Computed values

InBi (Pmmn), (0 1 0) facet, 11.3 Å thick by vdW-DF-cx (remark: doubtful: it includes the strain energy of another functional's geometry) → E_surf 0.54 J/m2
BaAuNiSn2, (100) film, ≈9-Å-thick layer, indices in the ordered crystal's lattice basis by HSE06 → vacuum work function 3.73 eV
SrRhGa (P4/nmm), (1 0 0) facet, 8.7 Å thick by PBEsol → computed band-gap energy 0.00 eV
HfZr2N (Immm) by TM → N(E) within ~0.2 eV of EF 0.534 states/eV per atom, mean Fermi velocity ⟨vF⟩ 3.763 10⁵ m/s
LaIr2Al2, (100) film, ≈8-Å-thick layer, indices in the ordered crystal's lattice basis by r²SCAN → computed band-gap energy 0.00 eV
TiPt2Se3Te3 (P3m1), P_Te (site 1 of 3), 1/12 substitution by HSE06+D3(BJ) → net spin magnetic moment per cell 1.424 Bohr magnetons, largest on-site spin moment 0.450 Bohr magnetons
BaMgF4 (Cmc21), Zn_Mg, 1/4 substitution by HSE06 → lattice parameter along the a axis 4.132 Å, b lattice parameter 14.74 Å, cell length c 5.870 Å, mean dopant-site bond length (CN = 6) 2.049 Å, volumetric strain based on volume per atom 0.804 %
V2MnMo (P4/mmm) by LDA (VWN) → N(E) within ~0.4 eV of EF 0.647 states/eV per atom
MnRhTe (F-43m), (1 1 0) facet, 8.6 Å thick by HSE06 → N(E) within ~0.2 eV of EF 0.344 states/eV per atom, electron spin polarization in an energy window around EF 47.83 %, largest on-site spin moment 4.373 Bohr magnetons
InSbS (C2/m), sheet, 1 layer by r2SCAN+D3(BJ) → VBM depth below vacuum 5.56 eV
Sr2IrAuIn4 (Amm2) by r2SCAN+SOC (remark: doubtful: it includes the strain energy of another functional's geometry) → enthalpy of formation -0.59 eV/atom
As2Te5 (C2/m) by rVV10 → lattice parameter along the a axis 14.24 Å, b lattice parameter 4.135 Å, cell length c 9.604 Å
IrSiTe (P21/c), (1 0 0) facet, 5.8 Å thick by r²SCAN → computed minimum vertical band gap 0.408 eV
ZrNi12 (C2/m) by PBEsol (remark: doubtful: it relaxed to a cell whose proportions differ from the given one's by over 8%) → N(E) within ~0.4 eV of EF 1.544 states/eV per atom, electron spin polarization in an energy window around EF -39.97 %, largest on-site spin moment 0.465 Bohr magnetons
Sc4ZrAg3 (P4/mmm), Au_Ag (14-fold site), 1/12 substitution by MACE-MPA-0 (machine-learned potential) → substitutional energy -1.11 eV
Co2Si3 (P-3m1), (0001) facet, 4.6 Å thick by PBEsol (remark: doubtful: a missing or small moment may come from starting with too little spin, or none) → E_surf 1.69 J/m2